DFT results

GaLaZn2 [P6_3/mmc] by r2SCAN meta-GGA -> bare plasma frequency ωpl 3.47 eV, rms electron group velocity at EF 6.81 ×10⁵ m/s, ρ0λ product 29.5 ×10⁻¹⁶ Ω m², plasma frequency along the direction where it is lowest 3.11 eV, ωp,max 3.64 eV, figure of merit ρλ along the optimal transport axis 26.9 ×10⁻¹⁶ Ω m²